r2SCAN ΔSCF on r2SCAN+rVV10 geometries run on Ir(111)-(2×2)-O (θ = 1/4, fcc sites), C atom (in C2H5Zn; bonded to 2 H, C and Zn) of reacted ZnEt2 (split into C2H5Zn (on Ir) and C2H5 (on Ir)), coverage = 0.98/nm2 (remark: its lab check passed, but had no case like this; other products may be lower) finished: EB(C 1s) (EF = 0, calibrated to one experimental line) = 282.74 eV
PBE0-D3(BJ)//ωB97X-D3(BJ) run on gas-phase dissociative attachment (e + C₂H₅Cl → CH₃⁻ + CH₂Cl), parent molecule: chloroethane (remark: not checked against measurements) finished: 0 K thermochemical threshold energy = 3.74 eV
ωB97M-V//ωB97X-D3(BJ) run on N loss from ClCN⁺ to give CCl⁺ in the gas phase, parent molecule: cyanogen chloride (remark: not checked against measurements) finished: dissociation energy at 0 K = 4.60 eV
r2SCAN + Landauer transport run on Σ31 (7-32)[11-2] symmetric tilt grain boundary in bcc Mo (remark: this method missed its lab check) finished: area-specific resistance = 0.948 fΩ m², mean electron reflection probability = 53.6 %, Landauer conductance per unit cross-sectional area = 0.5648 ×10¹⁵ S/m²